First-principles data

When the SnIn2TeO8 (010) surface (Cmmm) (7.0 Å film) is calculated with HSE12s+SOC, the calculated bandgap is 3.48 eV.
We ran r²SCAN on molybdenum iridium silicide (MoIrSi) (Pnma) and found that its length of lattice vector a is 6.209 Å, its b-axis lattice constant is 3.854 Å and its c is 7.079 Å.
When Cs2PdTeSe (Pmc21) is calculated with vdW-DF3-opt1, the hole eff. mass (directional harmonic avg.) is 1.684 mₑ.
When Fe substituting for Ta (7-fold site) in tantalum boride (Ta3B4) (Immm) (1 in 15) is calculated with HSE (remark: doubtful: it includes the strain energy of another functional's geometry), the substitution energy E_sub is 1.87 eV.